Calculated properties

Calculations on O on As's site next to Si on Ga's site in zinc-blende GaAs (F-43m) (charge +1, spin 1/2, about C1 symmetry, nucleus: O with 1 Si at 1.62 Å and 1 Ga at 1.98 Å, part of the defect, 3.08 Å from the atom with the most spin) with PBEsol on HSE06 geometries (remark: this charge is never the stable one) yield an isotropic ¹⁷O hyperfine coupling a of -88.7 MHz, an axial ¹⁷O hyperfine coupling b (A∥ = a + 2b) of -4.12 MHz, a quadrupole coupling eQVzz/h of ¹⁷O of -5.34 MHz and a net spin on the atom (in its Voronoi cell) of 0.071 electrons. Calculations on Cu dopant at an Ge lattice site, 1/2⟨110⟩{001} Lomer edge dislocation, in Ge (Fd-3m) (Burgers vector 1/2⟨110⟩, line along ⟨110⟩, glide plane (001), core structure: 5/7 ring, one defect per 16.1 Å of line) with r2SCAN meta-GGA (remark: the crystal between the cell's cores is strongly sheared) yield a distance from Cu to its nearest atom (in the bulk, charge 0) of 2.31 Å, a Löwdin charge of Cu (in the bulk, charge 0) of 0.79 e, a Hirshfeld moment of Cu (in the bulk, charge 0) of 0.10 μB and a relaxation volume (in the bulk, charge 0) of -4.8 Å³. With r2SCAN meta-GGA, we obtain for Ru (Fm-3m) (under a constant hydrostatic pressure of 8 GPa, in tension along [100], other stresses relaxed, stress and strain counted from the hydrostatic state) (remark: past the first instability in r2SCAN) a transverse strain (along [010], at 25% tensile strain) of -5.6 %, a transverse strain (along [010], at 27.5% tensile strain) of -6.0 %, a transverse strain (along [010], at 30% tensile strain) of -6.5 % and a transverse strain (along [010], at 32.5% tensile strain) of -6.9 %. With r2SCAN meta-GGA, we obtain for a Σ = 13 (510)[001] symmetrical tilt grain boundary decorated with titanium in face-centred cubic Al (0.82 solute atoms per nm²) (remark: this method missed its lab check) a segregation energy from its most stable site in bulk Al (negative if bound) (most stable site) of -0.16 eV. With r²SCAN+rVV10 + harmonic transition-state theory on rescaled r²SCAN geometries and vibrations, we obtain for migration of the Ar interstitial in TaN (P-62m) (on the way Ar takes a site of N and pushes that atom out, in the slowest direction, within the (001) plane) (remark: not checked against measurements; the small cell strains the interstitial, raising its energy; the small cell strains the saddle, raising its energy; one saddle of the network is mostly a move of host atoms, with an assumed prefactor; a lower path may have been missed; most of the impurity would be trapped at vacancies, so a measured diffusivity would be lower) a log10 of the diffusivity in m²/s (100 °C) of -55.8, a log10 of the diffusivity in m²/s (400 °C) of -33.4, a log10 of the diffusivity in m²/s (800 °C) of -22.9, an activation energy of diffusion (Arrhenius slope at 400 °C) of 3.74 eV and a log10 of the diffusion prefactor D0 in m²/s (400 °C) of -5.4. Calculations on the gas-phase dissociative ionization e⁻ + ScCl2(OtBu) → ScCl2⁺ + OtBu + 2 e⁻ with r²SCAN-D4//ωB97X-D3(BJ) (remark: not checked against measurements) yield a thermochemical threshold energy at 0 K of 12.06 eV. Calculations on the Li–Ge complex (Li_{i}–Ge_{Si}) in alpha-quartz SiO2 (in its lowest form at each charge) with DD-r²SCAN (remark: not checked against measurements) yield a lowest principal value of the elastic dipole (positive if it expands the crystal) (charge +1, Fermi level at the valence band top) of -0.2 eV, a middle principal value of the elastic dipole (positive if it expands the crystal) (charge +1, Fermi level at the valence band top) of 1.2 eV and a highest principal value of the elastic dipole (positive if it expands the crystal) (charge +1, Fermi level at the valence band top) of 3.2 eV. Calculations on gaseous Mg(OH)(Me-amd) (name: (N,N'-dimethylacetamidinato)(hydroxo)magnesium) with binary-encounter-Bethe (BEB) theory on G0W0 levels//ωB97X-D3(BJ) (remark: this method missed its lab check) yield a peak total electron-impact ionization cross section of 20.4 Å². With B3LYP-D4/C-PCM with no outer waters, we obtain for Rh(C2H3N3)(H2O)5³⁺ (aq) (octahedral, singlet, ligand bound by 1 ring N, protonated at ring N; ligand, in any protonation state: 1,2,4-triazole) a O-H bond length of the most positive H of 0.976 Å, a zero-point energy of 507.0 kJ/mol and a coordination number of Rh of 6. Calculations on La on Hf's site next to Ta on Hf's site in HfO2 (Pca21) (charge +1, spin 1/2, about C1 symmetry, nucleus: O with 1 O at 2.07 Å and 4 Hf at 2.19 to 2.32 Å, 2.07 Å from the atom with the most spin) with HSE06 hybrid DFT (remark: a lower, rearranged state exists; the electron may be partly the host's own) yield an isotropic ¹⁷O hyperfine coupling a of -71.5 MHz, an axial ¹⁷O hyperfine coupling b (A∥ = a + 2b) of -66.4 MHz, a quadrupole coupling eQVzz/h of ¹⁷O of -6.44 MHz, a field-gradient asymmetry η of 0.23, a net spin on the atom (in its Voronoi cell) of 0.404 electrons and a net s spin on the atom (in its PAW sphere) of 0.011 electrons. With DFT (PBEsol), we obtain for a single layer of NbOI2-type HfOCl2 (relaxed from a polar start) (remark: not checked against measurements; it has no polar well) a lattice constant along the metal-oxygen chain axis of 3.935 Å, a lattice constant along the halogen-bridged axis of 7.368 Å, a thickness between its outer atomic planes of 3.47 Å and a metal dimerization (long minus short metal-metal distance across the halogen bridges) of 0.000 Å. Calculations on β-Ga2O3 (C2/m) with Pb on 8.33% of the Ga sites (3.2×10²¹ cm⁻³) (periodic array of neutral dopants, site beside 6 O, at the undoped r2SCAN lattice, site symmetry m, no spin-orbit coupling) with LAK on r²SCAN geometries (remark: not checked against measurements; a negative gap means that bands overlap; its carriers are neither clearly free nor bound) yield a theoretical gap between the doped cell's filled and empty bands (at the sampled k-points) of -0.116 eV.